formula & functional & remark & nearest-neighbour distance to W at the saddle point for the most facile hop [angstrom] & adatom height at the transition state of the easiest hop, relative to the clean surface's outermost atom [angstrom] & Bader charge in the transition state (TS) of the easiest hop [e] & unsigned Hirshfeld spin moment of the adatom in the transition state for the easiest hop [μB] \\
\hline
a single Cu adatom on W(110) with Ru in a quarter of its top layer & r2SCAN+rVV10 & the added element's arrangement is assumed & 2.47 & 2.02 & -0.18 & 0.00 \\